Computed values

Formula; Space group; System; Method; Remark; E_f [eV]
monoclinic Zn4S2SeTe; Pm; Zn(Te)⁰, 32-atom cell, from the pure elements; DFT (PBE); -; 2.78
CdZnO2; P3m1; neutral Zn vacancy (site 2 of 2), 32-atom cell, from the pure elements; SevenNet-0 (machine-learned potential); -; 4.92
CuGaS2; P4/mmm; neutral S-on-Cu antisite, 32-atom cell, from the pure elements; PBEsol+D3(BJ); doubtful: it includes the strain energy of another functional's geometry; 0.82
orthorhombic platinum digermanide (PtGe2); Pnnm; Pt(i)⁰, 24-atom cell, Pt-rich; DFT (PBEsol); -; 1.17
monoclinic GaAl2BN4; Pm; V(N)⁰ (next to 4 Al), 32-atom cell, from the pure elements; PET-OMat-S (machine-learned potential); doubtful: it includes the strain energy of another functional's geometry; 4.14
triclinic Mg4ZrSnSi2N8; P1; V(N)⁰ (site 8 of 8), 32-atom cell, from the pure elements; DFT (PBE); -; 4.90
triclinic Ga2AlAs3; P1; V(Al)⁰ (site 1 of 2), 24-atom cell, from the pure elements; PET-OMAD-S+D3(BJ) (machine-learned potential); -; 3.42
tetragonal CSi3; P-4m2; V(C)⁰, 32-atom cell, Si-rich; PBE+D3; doubtful: it includes the strain energy of another functional's geometry; 2.23
hcp elemental ruthenium; -; B(i)⁰, 36-atom cell, from the pure elements; DFT (r2SCAN); doubtful: it includes the strain energy of another functional's geometry; 0.88
InSb; Cmcm; neutral Sb vacancy (next to 6 In), 24-atom cell, Sb-rich; DFT (PBE); -; 0.69
rhombohedral NaAgClBr; R3m; Br(Ag)⁰, 28-atom cell, from the pure elements; PET-OMat-S (machine-learned potential); -; 0.98
YScAlN3; P3m1; neutral N vacancy (next to 3 Sc and 3 Y), 24-atom cell, from the pure elements; DFT (LDA); doubtful: it includes the strain energy of another functional's geometry; 4.61
orthorhombic Nb2CuAl; Pmmm; Nb(Cu)⁰, 32-atom cell, from the pure elements; DFT (PBEsol); -; 0.30
Rb3AuO2; R-3c; neutral Rb vacancy, 24-atom cell, from the pure elements; MACE-MPA-0 (machine-learned potential); -; 0.87
orthorhombic titanium monosilicide (TiSi); Cmmm; V(Ti)⁰, 32-atom cell, Ti-rich; MACE-MPA-0 (machine-learned potential); -; 1.18
orthorhombic PtCuAsS2; Cmc2_1; V(S)⁰ (next to 2 Cu and 2 Pt), 30-atom cell, from the pure elements; DFT (PBEsol); -; 2.18
WMoSe2Te2; P3m1; neutral Mo vacancy, 24-atom cell, from the pure elements; PET-OMAD-S (machine-learned potential); doubtful: it includes the strain energy of another functional's geometry; 3.33
rhombohedral TaSiC2; R3m; H(i)⁰, 28-atom cell, from the pure elements; DFT (PBE); doubtful: it includes the strain energy of another functional's geometry; 0.27
rhombohedral YCdInO4; R3m; O(i)⁰, 28-atom cell, from the pure elements; DFT (LDA); -; 0.07
ZB gallium monoarsenide; -; As(Ga)⁰, 32-atom cell, As-rich; DFT (PBEsol); -; 1.43
VW2NbS8; Pmm2; neutral S vacancy (site 4 of 4), 24-atom cell, from the pure elements; DFT (PBE); doubtful: it includes the strain energy of another functional's geometry; 1.59
orthorhombic ZrTi3Si8; Amm2; V(Ti)⁰ (site 2 of 2), 36-atom cell, from the pure elements; PET-OMat-S (machine-learned potential); -; 3.17
ZnGePAs; R3m; neutral Zn interstitial, 28-atom cell, from the pure elements; PET-OMat-S (machine-learned potential); -; 0.42
monoclinic Bi2Sb2SeTe5; Cm; Bi(Sb)⁰ (next to 6 Te), 30-atom cell, from the pure elements; PBE+D3(BJ); -; -0.25
TaWN2; Pmm2; neutral W vacancy, 32-atom cell, from the pure elements; PET-OMat-S (machine-learned potential); -; -1.36
orthorhombic TiNbGe4; Amm2; V(Nb)⁰, 30-atom cell, from the pure elements; DFT (PBE); -; 0.67
trigonal Ga3AlP3As; P3m1; Al(P)⁰ (next to 1 Al and 3 Ga), 32-atom cell, from the pure elements; DFT (LDA); doubtful: it includes the strain energy of another functional's geometry; 2.73
delafossite copper indium oxide; -; In(i)⁰, 28-atom cell, from the pure elements; DFT (PBEsol); -; 2.07
orthorhombic VW2N3; Amm2; v(W)⁰ (site 1 of 2), 30-atom cell, from the pure elements; DFT (r2SCAN); -; -2.56
FeSiAs; F-43m; neutral Si vacancy, 24-atom cell, from the pure elements; AM05; -; 1.38
gray antimony (Sb); -; B(i)⁰, 32-atom cell, from the pure elements; PBE+D4; doubtful: it includes the strain energy of another functional's geometry; 2.75
low cristobalite (silicon(IV) oxide); -; Cu(i)⁰, 24-atom cell, O-rich; PBE+D4; doubtful: it includes the strain energy of another functional's geometry; 3.91